Computed values

KZr₃C₂O₂ (R3̄m, no. 166) was studied in DFT-r2SCAN, where its calculated bandgap energy equals 0.00 eV.
Experimentally, TlCl (cubic, Pm-3m) has a band gap of 3.2 eV. TlCl (Fm3̄m, no. 225) was studied in DFT-HSE06, where its calculated bandgap energy equals 3.16 eV.
ZnPtTeO6 (P321) was studied in DFT-r2SCAN, where its calculated bandgap energy equals 1.72 eV.
Within DD-r2SCANH with spin-orbit coupling, NaTlTeO₃ (P3₁, no. 144) is found to have a calculated bandgap energy of 3.52 eV.